Cu3P (P63cm), r2SCAN structure by GGA-PBEsol -> resistivity–mean free path product for transport along a, constant-λ approximation 53.9 ×10⁻¹⁶ Ω m², c-axis ρ₀λ figure of merit in the constant-mean-free-path approximation 66.8 ×10⁻¹⁶ Ω m², ρλ (constant λ, from direction-averaged σ) 57.6 ×10⁻¹⁶ Ω m²
the reaction Mo(NH3)F4* → Mo(NH2)(HF)F3* on Mo/N-terminated β-Mo2N(001) by harmonic transition-state theory on r2SCAN+rVV10//rev-vdW-DF2 (remark: the same calculation in rev-vdW-DF2 missed its lab check on barriers; may include the slab's own magnetism) -> log10 k_fwd (s⁻¹) at 200 °C 0.7, log10 k_fwd (s⁻¹) at 300 °C 2.7, log10 k_fwd (s⁻¹) at 400 °C 4.0, log10 of the reverse rate constant in s⁻¹ at 300 °C 10.4
Sc4BCl6 (Pbam), r2SCAN-optimized geometry with lattice parameters c < a < b by HSE06 + Boltzmann transport with a constant mean free path (remark: not checked against measurements) -> transverse orbital magnetoresistance ratio averaged over three axes for field times mean free path of 100 T nm 0.40 %, transverse orbital magnetoresistance ratio averaged over three axes for field times mean free path of 1000 T nm 28 %, relative resistivity change from orbital motion in a longitudinal magnetic field, averaged over three axes at Bℓ = 100 T nm 0.095 %, relative resistivity change from orbital motion in a longitudinal magnetic field, averaged over three axes at Bℓ = 1000 T nm 2.5 %
oxygen interstitial (O_i) in amorphous In-Ga oxide with In:Ga = 1:5, at the position where it settles into a peroxide moiety at charge 0, one O bridging Ga atoms at 1.97 and 2.01 Å, the other bridging Ga atoms at 1.92 and 2.02 Å by r²SCAN (remark: a learned potential made the glass; not checked against measurements, and a related check on crystals missed; one site in one model) -> ε(0/2−) − Ev 0.85 eV